Calculated properties

At the TPSS level, Rh substituting for Be in wurtzite BeO (space group P63mc) (1 in 18) shows a calculated HOMO-LUMO gap of 1.633 eV.

At the rev-vdW-DF2 level, Ag₂HgSnSe₂Te₂ (space group Fmm2, orthorhombic) shows a D(E) averaged from about 0.4 eV below to about 0.4 eV above E_F of 0.171 states/eV per atom.

According to LDA, the Cu_Ti defect in Heusler TiCo₂Al (space group Fm3̄m, cubic) (dopant: Cu, 25%) has a D(E) averaged from about 0.4 eV below to about 0.4 eV above E_F of 0.703 states/eV per atom, a net magnetic moment of the simulation cell (spin only) of 0.000 μ_B and a largest local spin magnetic moment μ_spin of 0.000 μ_B.

According to PET-OMAD-S (machine-learned potential), Ta₃TiV₆W₂ (space group R3m, rhombohedral) has a G_VRH of 53.57 GPa, a modulus of elasticity (Hill average) of 146.8 GPa, a frequency of the highest optical mode at Γ in the computed cell of 391.8 1/cm, a Ta₂V₃W–Ti₂V₃W mixing energy (R3̄m endmembers as reference) of 1.646 meV per atom, a Poisson's ratio ν_H in the Hill approximation of 0.370 and an isotropic aggregate V_P of 4.737 km/s.

According to r2SCAN, the (010) surface of CuZnGaSe3 (space group Cm) (5.9 Å film) has a calculated band gap of 1.18 eV.

According to r2SCAN, the (100) face of CrRu₂ (space group C2/m, monoclinic) (18.5 Å thin film) has a D(E) averaged from about 0.2 eV below to about 0.2 eV above E_F of 1.003 states/eV per atom.

According to PBEsol, the Zn_Ir (q = 0) defect in IrPdZnSn (space group I4̄m2, tetragonal) (vs. pure elements, 32 atoms/cell) has a formation energy E_f of 1.05 eV.

At the HSE06 level, HoFe₃B₂ (space group P6/mmm, hexagonal) shows a D(E) averaged from about 0.4 eV below to about 0.4 eV above E_F of 0.568 states/eV per atom, a spin polarization ratio near the Fermi energy of -53.02 % and a largest local spin magnetic moment μ_spin of 3.406 μ_B.